Calculated properties

Within GGA-PBEsol, Pd2SSe (space group P-4m2) is found to have a ΘD (elastic) of 190.9 K. Within r2SCAN meta-GGA, MgCd2Ir2Ag (space group I4mm) is found to have a calculated density of 12.29 g/cm³, an average nearest-neighbor distance of 2.747 angstrom, an a-axis lattice constant of 4.579 angstrom, a lattice constant c of 19.11 angstrom, a mean bond length at the Mg site for 14-fold coordination of 2.962 angstrom and a mean bond length at the Cd site for 14-fold coordination of 2.981 angstrom. SrCd2O3 (space group Cmmm, #65) (at the lattice parameters of SrCu2O3) was studied in r2SCAN meta-GGA, where its calculated band gap equals 0.0 eV. Within r2SCAN+SOC, Li3Cl2At (space group Imm2, #44) is found to have a heat of formation of -1.7 eV per atom. Zr3GeO8 (space group I-42m, #121) ([001], [110] shear strain component = +0.75%) was studied in HSE06 hybrid DFT, where its calculated direct gap Eg,dir equals 5.924 eV. orthorhombic OsB2 (space group Pmmn) (at 1.5 GPa) was studied in r2SCAN meta-GGA, where its electronic density of states near the Fermi level (within about 0.2 eV) equals 0.185 states/eV per atom, its ħω_p (directional average) equals 4.620 eV and its orientation-averaged ρλ product equals 15.66 10⁻¹⁶ Ω m². ordered In0.5Ga0.5S0.25Te0.75 (space group P3m1, #156) ((0001) plane strained biaxially by +3%) was studied in HSE06+D3(BJ), where its calculated direct gap Eg,dir equals 0.529 eV, its strain energy equals 13.49 meV per atom and its average of the two in-plane principal stresses (tension taken as positive) equals 2.478 GPa. LaZnAs (space group P63/mmc) was studied in HSE06 hybrid DFT, where its stiffness matrix element C33 equals 106.5 GPa, its stiffness matrix element C44 equals 62.93 GPa, its Poisson's ratio (Voigt–Reuss–Hill average) equals 0.232, its longitudinal wave velocity of the polycrystalline aggregate equals 4.490 km s⁻¹, its polycrystalline transverse sound velocity equals 2.651 km s⁻¹ and its ΘD (elastic) equals 309.7 K. Within PET-MAD-S 1.6 (machine-learned potential), Cu2SnO2 (space group C2/c) (remark: without LO-TO splitting) is found to have a highest Γ-point phonon frequency of 574 1/cm. Within HISS, Ca3Zn2Ga (space group P4/mmm, #123) (+1% biaxial strain in (100), no Poisson relaxation) is found to have a calculated band gap of 0.0 eV. Within r2SCAN meta-GGA, In3BP4 (space group R3m, #160) is found to have an average volume per atom of 22 Å³/atom. NaAuP2 (space group Cm, #8) was studied in MACE-MPA-0 (machine-learned potential) (remark: without LO-TO splitting), where its highest Γ-point phonon frequency equals 401 1/cm. Within PET-OMat-S (machine-learned potential), Pt6ZnSb (space group Fm-3m) (remark: without LO-TO splitting) is found to have a highest Γ-point phonon frequency of 182 1/cm. MgLu3O (space group Pm-3m, #221) was studied in HSE06 hybrid DFT, where its average volume per atom equals 21 Å³/atom. Within r2SCAN meta-GGA, BaPtBiO6 (space group P312, #149) (-0.5% uniaxial strain parallel to [11-20]) is found to have a calculated band gap of 0.0 eV. Within DFT-LDA, InMgF3 (space group Pm-3m, #221) is found to have a calculated direct gap Eg,dir of 2.890 eV. Within SCAN, Nb2VS3 (space group R32, #155) is found to have an electronic density of states near the Fermi level (within about 0.4 eV) of 0.678 states/eV per atom and a ΔE_mix vs. P-6m2 NbS and P-6m2 VS of 23.41 meV per atom. Within PET-OMat-S (machine-learned potential), LaZnCd (space group P6_3/mmc, #194) (remark: doubtful: the cell and its end members may not have kept one structure) is found to have a ΔE_mix vs. P6/mmm LaCd2 and P6/mmm LaZn2 of 23.15 meV per atom. Ti3NbAl2Ru6 (space group C2/m) was studied in GAM, where its electronic density of states near the Fermi level (within about 0.4 eV) equals 0.449 states/eV per atom and its ΔE_mix vs. P4/mmm TiNbRu2 and P4/mmm TiAlRu2 equals -57.26 meV per atom. Lu3ScZn2In2 (space group I4mm) was studied in GGA-PBEsol, where its longitudinal wave velocity of the polycrystalline aggregate equals 3.714 km s⁻¹, its polycrystalline transverse sound velocity equals 2.060 km s⁻¹ and its ΘD (elastic) equals 246.0 K. Within GGA-PBEsol, TaAsO5 (space group P4/nmm) is found to have a CBM effective mass of 0.79 m_e. Within sX-LDA, Sc2O2Se (space group P-3m1, #164) is found to have a calculated direct gap Eg,dir of 2.569 eV. Within rev-vdW-DF2, AgGaZn5 (space group P4/mmm) (remark: doubtful) is found to have an electronic density of states near the Fermi level (within about 0.2 eV) of 0.305 states/eV per atom. Zr3Te (space group Pm-3n, #223) was studied in PET-OMAD-S (machine-learned potential), where its average volume per atom equals 21 Å³/atom. Sc3Bi2Se (space group Immm, #71) was studied in OFR2, where its average volume per atom equals 24 Å³/atom. Within r2SCAN meta-GGA, CaZnAl (space group P-62m, #189) is found to have an electronic density of states near the Fermi level (within about 0.2 eV) of 0.405 states/eV per atom. Cu2CdSiSSe3 (space group Cm, #8) (+1.6% uniaxial strain parallel to [100]) was studied in GGA-PBEsol, where its strain energy equals 1.231 meV per atom and its σ (uniaxial, tension positive) equals 1.177 GPa. Within r2SCAN meta-GGA, PbTa2O6 (space group P4/mmm, #123) is found to have a calculated band gap of 2.6 eV. Within PBEsol+DMFT, VGaFe2 (space group P4/mmm, #123) (at the lattice parameters of VGaRu2) is found to have a long-time d-shell moment in the paramagnet (maximum over sites) of 0.580 μ_B, a highest instantaneous on-site magnetic moment of the d electrons of 1.924 μ_B and a quasiparticle mass enhancement of 1.830. LaCoO3 (space group Imma, #74) was studied in AM05, where its electronic density of states near the Fermi level (within about 0.2 eV) equals 0.633 states/eV per atom. Within r2SCAN meta-GGA, AgAlSe2 (space group P-4m2) is found to have an a-axis lattice constant of 3.940 angstrom, a lattice constant c of 6.336 angstrom, a calculated density of 4.944 g/cm³, an average nearest-neighbor distance of 2.473 angstrom and a mean bond length at the Al site for 4-fold coordination of 2.414 angstrom. When AgAlSe2 (chalcopyrite, I-42d) is measured, the density is 5.07 g/cm³ (X-ray). YRuAl2 (space group Cmcm, #63) was studied in r2SCAN meta-GGA (remark: without LO-TO splitting), where its highest Γ-point phonon frequency equals 329 1/cm.